{"formula": "amorphous Ga-Zn oxide (Ga:Zn = 2:1)", "case": "Zn atom (bonded to 4 O; 3.74 Å from the defect) at interstitial H (charge +1; as a hydroxyl; nearest metals Ga at 2.4 Å, Zn at 2.5 Å, Ga at 2.6 Å, Ga at 3.0 Å and Ga at 3.1 Å)", "xc": "r2SCAN", "remark": "such values missed their lab check; a learned potential made the glass; the sign means little, as η is near 1", "⁶⁷Zn quadrupole coupling C_Q (eQV_zz/h) [MHz]": 10.8, "electric field gradient asymmetry parameter": 0.94}
{"formula": "a-In-Zn-O (cation ratio In:Zn = 2:1)", "case": "Zn atom (bonded to 4 O; 3.54 Å from the defect) at an O vacancy (charge 0; the missing O was bonded to 1 In and 2 Zn; nearest metals Zn at 1.7 Å, In at 1.8 Å, Zn at 2.4 Å, In at 3.5 Å and In at 3.5 Å)", "xc": "HSE06 on r2SCAN geometries", "remark": "such values missed their lab check; a learned potential made the glass; includes a lasting rearrangement of the glass", "⁶⁷Zn quadrupole coupling C_Q (eQV_zz/h) [MHz]": 17.1}
{"formula": "a-In–Ga–Zn–O with cation ratio In:Ga:Zn = 2:3:1", "case": "Zn atom (bonded to 4 O at 1.86 to 2.08 Å), defect-free, quenched sample 3", "xc": "LAK on r2SCAN geometries", "remark": "such values missed their lab check; a learned potential made the glass; the sign means little, as η is near 1", "⁶⁷Zn quadrupole coupling C_Q (eQV_zz/h) [MHz]": -23.5}
{"formula": "a-In–Ga–Zn–O with cation ratio In:Ga:Zn = 2:1:3", "case": "Zn atom (bonded to 4 O; 3.84 Å from the defect) at an O vacancy holding one H (charge -1; as H on metal; the missing O was bonded to 2 In and 2 Zn; nearest metals Zn at 1.7 Å, In at 1.8 Å, Zn at 2.0 Å, In at 2.4 Å and In at 3.5 Å)", "xc": "LAK on r2SCAN geometries", "remark": "such values missed their lab check; a learned potential made the glass; it may ionize in a larger cell; metals trap two of the electrons, and in HSE06 such forms are almost never as stable as charge +1", "⁶⁷Zn quadrupole coupling C_Q (eQV_zz/h) [MHz]": 16.2}
{"formula": "a-In-Zn-O (cation ratio In:Zn = 1:5)", "case": "Zn atom (bonded to 4 O; 3.76 Å from the defect) at an O vacancy (charge 0; the missing O was bonded to 1 In and 3 Zn; nearest metals In at 2.1 Å, Zn at 2.2 Å, Zn at 2.5 Å, Zn at 2.7 Å and Zn at 3.1 Å)", "xc": "LAK on r2SCAN geometries", "remark": "such values missed their lab check; a learned potential made the glass; it may ionize in a larger cell", "⁶⁷Zn quadrupole coupling C_Q (eQV_zz/h) [MHz]": -18.4}
{"formula": "a-In-Zn-O (cation ratio In:Zn = 1:2)", "case": "Zn atom (bonded to 5 O; 2.95 Å from the defect) at interstitial H (charge -1; as H on metal; nearest metals Zn at 1.7 Å, Zn at 1.7 Å, Zn at 2.6 Å, Zn at 2.7 Å and Zn at 2.9 Å)", "xc": "LAK on r2SCAN geometries", "remark": "such values missed their lab check; a learned potential made the glass; usually not the lowest form at this charge; includes a lasting rearrangement of the glass; the sign means little, as η is near 1", "⁶⁷Zn quadrupole coupling C_Q (eQV_zz/h) [MHz]": -18.8}
{"formula": "a-In–Ga–Zn–O with cation ratio In:Ga:Zn = 2:1:2", "case": "Zn atom (bonded to 4 O; 3.81 Å from the defect) at an O vacancy holding one H (charge +1; as H on metal; the missing O was bonded to 1 In, 1 Ga and 1 Zn; nearest metals Ga at 1.9 Å, Zn at 2.2 Å, Zn at 2.7 Å, In at 3.0 Å and Ga at 3.7 Å)", "xc": "r2SCAN", "remark": "such values missed their lab check; a learned potential made the glass; the sign means little, as η is near 1", "⁶⁷Zn quadrupole coupling C_Q (eQV_zz/h) [MHz]": 21.7, "electric field gradient asymmetry parameter": 0.92}
{"formula": "a-In–Ga–Zn–O with cation ratio In:Ga:Zn = 3:2:1", "case": "Zn atom (bonded to 4 O; 2.71 Å from the defect) at interstitial H (charge +1; as a hydroxyl; nearest metals Zn at 2.4 Å, In at 2.5 Å, Zn at 2.5 Å, Ga at 2.6 Å and Zn at 2.7 Å)", "xc": "LAK on r2SCAN geometries", "remark": "such values missed their lab check; a learned potential made the glass", "⁶⁷Zn quadrupole coupling C_Q (eQV_zz/h) [MHz]": 19.7}
{"formula": "a-In-Zn-O (cation ratio In:Zn = 1:3)", "case": "Zn atom (bonded to 4 O; 2.38 Å from the defect) at an O vacancy (charge +2; the missing O was bonded to 4 Zn; nearest metals Zn at 2.2 Å, Zn at 2.4 Å, Zn at 2.5 Å, Zn at 2.8 Å and Zn at 3.5 Å)", "xc": "HSE06 on r2SCAN geometries", "remark": "such values missed their lab check; a learned potential made the glass", "⁶⁷Zn quadrupole coupling C_Q (eQV_zz/h) [MHz]": 46.8}
{"formula": "a-In–Ga–Zn–O with cation ratio In:Ga:Zn = 4:2:3", "case": "Zn atom (bonded to 5 O; 3.12 Å from the defect) at interstitial H (charge -1; as H on metal; nearest metals Zn at 1.6 Å, In at 2.0 Å, Zn at 2.7 Å, Zn at 2.8 Å and Zn at 3.1 Å)", "xc": "LAK on r2SCAN geometries", "remark": "such values missed their lab check; a learned potential made the glass; usually not the lowest form at this charge; includes a lasting rearrangement of the glass; the sign means little, as η is near 1", "⁶⁷Zn quadrupole coupling C_Q (eQV_zz/h) [MHz]": -14.3}
{"formula": "amorphous In-Ga-Zn oxide (In:Ga:Zn = 1:3:6)", "case": "Zn atom (neighbours O at 1.94, 1.97 and 2.05 Å; H at 1.62 Å; nearest metal Ga at 3.10 Å; 1.62 Å from the defect) at an O vacancy with one H 3.6 Å away (charge -1; as H on metal; the missing O was bonded to 4 Zn; the metals nearest to the vacant site are Zn at 1.6 Å, In at 1.6 Å, Zn at 1.9 Å, Zn at 3.3 Å and Zn at 3.5 Å)", "xc": "r2SCAN", "remark": "such values missed their lab check; a learned potential made the glass; metals trap two of the electrons, and in HSE06 such forms are almost never as stable as charge +1", "⁶⁷Zn quadrupole coupling C_Q (eQV_zz/h) [MHz]": 10.6, "electric field gradient asymmetry parameter": 0.07}
{"formula": "a-In–Ga–Zn–O with cation ratio In:Ga:Zn = 5:1:6", "case": "Zn atom (bonded to 4 O; 2.74 Å from the defect) at two interstitial H from a split H2 (charge 0; as one H on metal and a hydroxyl; the metals nearest to either H are Zn at 1.7 Å, Zn at 1.8 Å, In at 2.7 Å, Zn at 2.7 Å and Zn at 2.7 Å)", "xc": "r2SCAN", "remark": "such values missed their lab check; a learned potential made the glass", "⁶⁷Zn quadrupole coupling C_Q (eQV_zz/h) [MHz]": 22.2, "electric field gradient asymmetry parameter": 0.48}